First-principles data

When a free-standing 0.84 nm thick (100) film of PtSi (Pnma) (12 atomic layers, both faces Si-terminated and cut 0.96 Å above the next Pt layer) is calculated with RPBE on rescaled r2SCAN geometries (remark: this method missed its lab check on elements' work functions), the work function Φ is 4.80 eV.
We ran RPBE on rescaled r2SCAN geometries on a free-standing 2.16 nm thick (0001) film of TaN (P-6m2) (15 atomic layers, both faces Ta-terminated) (remark: this method missed its lab check on elements' work functions) and found that its work function Φ is 4.95 eV.
We ran rev-vdW-DF2 on the H* adlayer on a tetragonal MoSi2(110) slab (Mo/Si termination) (slab cell with a surface area of 1.25 nm²) and found that its work function Φ at 22.4 nm⁻² is 4.82 eV, its mean net charge per adsorbate from Bader analysis, coverage 22.4 per nm² is -0.44 e, its work function Φ at 24.0 nm⁻² is 4.54 eV and its mean net charge per adsorbate from Bader analysis, coverage 24.0 per nm² is -0.42 e.
When a freestanding (111) thin film (t = 0.47 nm) of cubic metallic silver (Ag) (Fm-3m, No. 225) (2 monolayers) is calculated with r²SCAN (remark: this method missed its lab check on elements' work functions), the work function Φ is 4.57 eV.
When NH3 adsorbed on Pt(111) (slab cell with a surface area of 1.29 nm²) is calculated with rev-vdW-DF2, the work function Φ at 0.8 nm⁻² is 5.05 eV, the mean net charge per adsorbate from Bader analysis, coverage 0.8 per nm² is 0.27 e, the work function Φ at 3.1 nm⁻² is 3.19 eV, the mean net charge per adsorbate from Bader analysis, coverage 3.1 per nm² is 0.21 e, the work function Φ at 4.7 nm⁻² is 2.63 eV and the mean net charge per adsorbate from Bader analysis, coverage 4.7 per nm² is 0.15 e.
We ran rev-vdW-DF2 on a C5H4Me adsorbate layer on the (111) facet of Ir (slab cell with a surface area of 1.61 nm²) and found that its work function Φ at 0.6 nm⁻² is 4.93 eV, its mean net charge per adsorbate from Bader analysis, coverage 0.6 per nm² is -0.04 e, its work function Φ at 1.2 nm⁻² is 4.43 eV, its mean net charge per adsorbate from Bader analysis, coverage 1.2 per nm² is -0.12 e, its work function Φ at 1.9 nm⁻² is 4.01 eV and its mean net charge per adsorbate from Bader analysis, coverage 1.9 per nm² is -0.17 e.
When a layer of adsorbed CH3 on silicon-terminated CoSi2 (111) (slab cell with a surface area of 1.12 nm²) is calculated with rev-vdW-DF2 (remark: lies above a mixture of thinner and denser layers in rev-vdW-DF2), the work function Φ at 3.6 nm⁻² is 4.43 eV and the mean net charge per adsorbate from Bader analysis, coverage 3.6 per nm² is -0.61 e.
When a full inhibitor layer of aniline (bound by aniline → C6H6N* + ½ H2) on bare copper(100) (1.01 nm² surface unit cell, packing density 3.9 molecules/nm²) is calculated with r2SCAN+rVV10, the electron work function is 3.80 eV.
We ran r2SCAN+rVV10 on single Bi atom on freestanding graphene with a H-terminated four-atom hole (one C and its three neighbours), one H on each of 6 rim atoms (adsorbed state, 74-atom supercell of the sheet) and found that its Φ (atom side) is 4.04 eV.
We ran rev-vdW-DF2 on an adlayer of acac on Al/Ir-terminated IrAl(110) (1.79 nm² cell, acac: acetylacetonate) and found that its work function Φ at 2.2 nm⁻² is 4.15 eV, its mean net charge per adsorbate from Bader analysis, coverage 2.2 per nm² is -1.63 e, its work function Φ at 2.8 nm⁻² is 3.79 eV, its mean net charge per adsorbate from Bader analysis, coverage 2.8 per nm² is -1.50 e, its work function Φ at 3.4 nm⁻² is 2.69 eV and its mean net charge per adsorbate from Bader analysis, coverage 3.4 per nm² is -1.02 e.
We ran rev-vdW-DF2 on an adlayer of atomic O on Si-terminated IrSi(011) (axes b < a < c) (1.57 nm² cell) (remark: lies above a mixture of thinner and denser layers in rev-vdW-DF2) and found that its work function Φ at 2.5 nm⁻² is 5.76 eV and its mean net charge per adsorbate from Bader analysis, coverage 2.5 per nm² is -1.27 e.
We ran rev-vdW-DF2 on NH* on Al-terminated θ-CuAl2(001) (slab cell with a surface area of 1.46 nm²) (remark: the surface itself rearranges; lies above a mixture of thinner and denser layers in rev-vdW-DF2) and found that its work function Φ at 6.8 nm⁻² is 2.48 eV and its mean net charge per adsorbate from Bader analysis, coverage 6.8 per nm² is -1.66 e.
We ran rev-vdW-DF2 on an adlayer of CN on Rh(111) (1.01 nm² cell) and found that its work function Φ at 1.0 nm⁻² is 5.66 eV, its mean net charge per adsorbate from Bader analysis, coverage 1.0 per nm² is -0.58 e, its work function Φ at 2.0 nm⁻² is 5.87 eV, its mean net charge per adsorbate from Bader analysis, coverage 2.0 per nm² is -0.57 e, its work function Φ at 4.0 nm⁻² is 6.24 eV and its mean net charge per adsorbate from Bader analysis, coverage 4.0 per nm² is -0.54 e.
We ran rev-vdW-DF2 on adsorbed layer of F atoms on Si/Ti-terminated Ti5Si3(0001) (slab cell with a surface area of 1.44 nm²) (remark: the surface itself rearranges; lies above a mixture of thinner and denser layers in rev-vdW-DF2; the program warned about an electronic state) and found that its work function Φ at 12.5 nm⁻² is 5.86 eV and its mean net charge per adsorbate from Bader analysis, coverage 12.5 per nm² is -0.80 e.
When pseudomorphic Al on Nb(100) (3 monolayers) is calculated with r2SCAN+rVV10, the WF is 4.67 eV, the d_min(first layer–Nb_sub) is 2.78 Å, the net atomic charge from Bader analysis, per first-layer atom is 0.05 e and the magnitude of the Hirshfeld spin population N↑ − N↓ per atom in the top layer is 0.00 μ_B.
We ran r2SCAN+rVV10 on pseudomorphic Cu/W(110) (2 atomic layers) and found that its WF is 4.28 eV, its d_min(first layer–W_sub) is 2.58 Å, its net atomic charge from Bader analysis, per first-layer atom is -0.13 e, its magnitude of the Hirshfeld spin population N↑ − N↓ per atom in the top layer is 0.00 μ_B and its E_d − E_F of the surface layer is -2.26 eV.